Task: estimate the ωB97M(2) with measured sublimation enthalpies result for the reaction Ru(PhEt)(chd)(g) + 14 HCOOH(g) → Ru(s) + 28 CO(g) + 23 H2(g) (PhEt: ethylbenzene, chd: 1,3-cyclohexadiene) (remark: the same calculation in ωB97M-V missed its lab check).
Answer: reaction enthalpy at 298 K 21.71 eV

Q: What does ωB97M-V with measured sublimation enthalpies give for the reaction MoCl4(g) + 2 HCHO(g) → Mo(s) + 2 CO(g) + 4 HCl(g) (remark: this method missed its lab check)?
A: The reaction enthalpy at 298 K is -0.54 eV.

Q: What does CCSD(T) with measured sublimation enthalpies give for the reaction Rh(acac)(cod)(g) + 11 O2(g) → Rh(s) + 11 CO2(g) + 2 CO(g) + 19/2 H2(g) (acac: acetylacetonate, cod: 1,5-cyclooctadiene)?
A: The reaction enthalpy at 298 K is -44.53 eV.